HSE06 gives Li on the Hg site (LiHg) in BaHgSe2 (Pmc21) (crystallographic site 2b, atomic coordinates (0.5, 0.14, 0.51)) a transition level above valence band (+1/-1) of 0.49 eV and a transition level below conduction band (+1/-1) of 1.07 eV.

DD-RSH-CAM gives interstitial N in orthorhombic BeSiN2 (Pna21) a transition level above valence band (+3/+2) of 0.57 eV, a transition level below conduction band (+3/+2) of 6.94 eV, a transition level above valence band (+2/+1) of 0.98 eV, a transition level below conduction band (+2/+1) of 6.52 eV, a transition level above valence band (+1/0) of 2.96 eV and a transition level below conduction band (+1/0) of 4.54 eV.